AM05 gives the GaAl4PAs4(010) surface (space group Imm2, No. 44) (10.0-Å-thick slab) a VBM depth below vacuum of 5.18 eV.

HISS gives a sheet of Mg2MnCl6 a VBM depth below vacuum of 8.62 eV.

DFT-LDA predicts that a 2D slab of ScOI has a VBM depth below vacuum of 5.97 eV.

HISS gives the (11-20) surface of SrAg2Te2 (strontium silver telluride) (space group P-3m1, No. 164) (6.9-Å-thick slab) a VBM depth below vacuum of 5.01 eV.

DFT-LDA predicts that a 2D slab of InGaSTe (space group P-3m1, No. 164) (2-layer) has a VBM depth below vacuum of 4.85 eV.

DFT (PBEsol) gives the CsThS2F(100) surface (space group P21/m, No. 11) (7.9-Å-thick slab) a VBM depth below vacuum of 5.20 eV.

DFT (PBEsol) gives the (100) surface of BaS3 (space group Aea2) (6.8 Å film) a VBM depth below vacuum of 4.50 eV.

r2SCAN meta-GGA gives La_Sc in a sheet of ScInS3 (scandium indium sulfide) (sublattice concentration 1/4) (remark: doubtful) a VBM depth below vacuum of 6.71 eV.

vdW-DF2 predicts that the CuAl2AsSe2(100) surface (space group I-4m2, No. 119) (7.9-Å-thick slab) has a VBM depth below vacuum of 4.60 eV.

DFT (PBEsol) predicts that the GaBN2(11-20) surface (space group P3m1, No. 156) (4.3-Å-thick slab) has a VBM depth below vacuum of 5.24 eV.

r2SCAN+SOC gives the LuMoO4Cl(001) surface (space group P-1, No. 2) (13.0-Å-thick slab) a VBM depth below vacuum of 8.27 eV.

r2SCAN meta-GGA gives the RhPSe(110) surface (space group P213, No. 198) (8.2-Å-thick slab) a VBM depth below vacuum of 4.67 eV.

r2SCAN meta-GGA gives the (100) surface of PbCdSnTe3 (space group Imm2) (8.8 Å film) a VBM depth below vacuum of 4.64 eV.

HSE06 hybrid DFT gives the K2MnCl4Br2(101) surface (space group I4/mmm, No. 139) (11.3-Å-thick slab) a VBM depth below vacuum of 7.26 eV.

HSEsol predicts that the (100) surface of Al2O3 (space group Cmc21) (19.4 Å film) has a VBM depth below vacuum of 9.82 eV.

r2SCAN meta-GGA gives a (11-20)-oriented film of KIrS2 (potassium iridium sulfide) (~11 Å thick, indexed on the ordered crystal's axes, outermost K replaced by Rb) a VBM depth below vacuum of 3.01 eV.